An I atom (bonded to Hf, and to Zr of the surface; I-Hf 2.95 Å, I-surface Zr 3.06 Å) of intact adsorbed HfI4 on pristine monoclinic ZrO$_{2}$(-111) (θ = 0.75 nm⁻²) was studied in PBEsol ΔSCF on r2SCAN+rVV10 geometries (remark: not checked against measurements), where its ΔBE(I 3d5/2) vs. I bonded to Hf in HfI$_{4}$(g) equals -1.93 eV.
Within HSE06 ΔSCF on r2SCAN+rVV10 geometries, an I atom (bonded to 2 Zn of the surface) of reacted SiH2I2 (split into FH2ISi (with F from the slab, with no bond to the surface) and I (on Zn)) on fluorinated wurtzite ZnO(10-10), with 11.9 F per nm² (coverage 0.75 per nm²) (remark: not checked against measurements; the surface is metastable, as it has a lower form; other products may be lower) is found to have a ΔBE(I 3d5/2) vs. I bonded to Si in SiH$_{2}$I$_{2}$(g) of 0.00 eV.